First-principles data

formula	case	method	remark	result
clean (001) surface of silicon with 2×1 periodicity	reaction GeH3SiH3(g) → GeH3* + SiH3* (dissociative adsorption; the two halves go to opposite ends of two neighbouring dimers) at whichever two nearby dimer atoms give the lowest path (bare Si and bare Si), 2.36 nm² surface cell	r2SCAN+rVV10	other bonds change too	difference in zero-point energy between the transition state and the adsorbed state -0.06 eV; ΔE_ZPE of the TS with respect to the separated reactants -0.04 eV; zero-point vibrational energy (ZPVE) correction to the reaction energy of the product relative to the separated reactants 0.05 eV
α-cristobalite SiO2 cut along the (101) plane and hydroxylated to 4.9 Q³ Si–OH groups per nm²	etch step (*O)2GeF2 + HF(g) → (*O)GeF3 + *OH (HF breaking the Ge-O back bond; once the site has reacted with 1 HF; Ge in place of the reacting Si atom), 1.63 nm² surface cell	r2SCAN+rVV10	-	change in zero-point energy from the adsorbed reactant to the transition state -0.07 eV; ΔE_ZPE of the transition state vs. separated reactants 0.02 eV; zero-point contribution to the adsorption energy of the reactant 0.09 eV; change in zero-point energy from the separated reactants to the product 0.11 eV